Formula  Space group  Functional  Result
CdSnF6  R-3  DFT (r2SCAN)  electron eff. mass (ab plane) 0.56 m0; electron effective mass along the c axis 0.50 m0
RbH₂Cl  Pmmn  r²SCAN+rVV10  electron effective mass along the c axis 0.69 m0; electron effective mass along the b axis 0.88 m0; electron effective mass along a 1.1 m0
Zr2ON2  P1  DFT (r2SCAN)  m_e* (6° from [011]) 0.64 m0; m_e* (12° from [101]) 0.74 m0; m_e* (12° from [110]) 0.86 m0
strontium hydrogen selenite (Sr(HSeO₃)₂)  P1̄  r²SCAN+rVV10  m_e* (7° from [110]) 2.9 m0; electron mass 9° off the ab-plane normal 6.0 m0; m_e* (11° from [11̄0]) 11 m0
chromium(VI) oxide (CrO₃)  Pmc2₁  r²SCAN+rVV10  electron effective mass along a 0.81 m0; electron effective mass along the b axis 3.9 m0; electron effective mass along the c axis 6.7 m0
manganese disulfide (MnS₂)  P2₁/c  DFT (r2SCAN)  m_e* at 7° from the (100) plane normal 2.3 m0; effective mass of electrons at an angle of 7° to the crystallographic c axis 3.9 m0; electron effective mass along the b axis 5.3 m0
GaCuLa₂S₅  Cmc2₁  DFT (r2SCAN)  electron effective mass along a 0.31 m0; electron effective mass along the c axis 1.4 m0; electron effective mass along the b axis 36 m0
KMgPuBr6  P-31c  r²SCAN+rVV10  electron eff. mass (ab plane) 32 m0
C₁₄H₂₈CoN₂O₁₂  P1̄  r²SCAN+U+rVV10  m_e* (5° from [011̄]) 3.8 m0; m_e* (11° from [011]) 27 m0; m_e* at 6° from the (100) plane normal 41 m0
MnGa2Cl4  Pbam  r²SCAN+U+rVV10  electron effective mass along the c axis 0.33 m0; electron effective mass along a 0.79 m0; electron effective mass along the b axis 11 m0
AgRhRb₂H₆  P3̄m1  DFT (r2SCAN)  electron eff. mass (ab plane) 1.1 m0; electron effective mass along the c axis 0.51 m0
CuLiNa₃TeO₆  C2  DFT (r2SCAN)  m_e* (14° from [101]) 6.3 m0; electron effective mass along the b axis 7.3 m0; m_e* (12° from [101̄]) 25 m0